At the transition-state theory on HSE06-D3(BJ)//r²SCAN+rVV10 level, the reaction [C11H19O2]* + RuO4 → [C11H19O2]O2RuO2* at a full inhibitor layer of 2,2,6,6-tetramethyl-3,5-heptanedione (enol) (bound by Hthd + OH* → C11H19O2* + H2O; 1.4 per nm²), less one molecule per cell, on a-SiO$_{2}$ with an OH site density of 4.1 sites/nm² (1.45 nm² cell, gas at 10 Pa) (remark: not checked against measurements; an unconfirmed saddle; one patch of a glass that a learned potential made; other bonds change too; the product can fall back, so it assumes a further step that takes 1 s; the slab has a lower form; with estimated vibrations) shows a log10 of net reaction events per site per second at 150 °C, disregarding competing reactions of 2.0, a log10 of net reaction events per site per second at 250 °C, disregarding competing reactions of 1.7 and a log10 of net reaction events per site per second at 350 °C, disregarding competing reactions of 1.5. According to DFT (r2SCAN), an O atom (bonded to 2 Ga and 1 Zn; 3.31 Å from the defect) at an O vacancy (charge 0; the missing O was bonded to 2 In and 1 Zn; nearest metals In at 1.6 Å, In at 1.7 Å, Zn at 2.2 Å, Ga at 3.2 Å and Zn at 3.3 Å) in amorphous InGaZnO$_{4}$ with a low mass density of 5.24 g cm⁻³ (remark: such values missed their lab check; a learned potential made the glass) has a ¹⁷O quadrupole coupling C_Q (eQV_zz/h) of 4.85 MHz and a η$_{Q}$ of 0.85.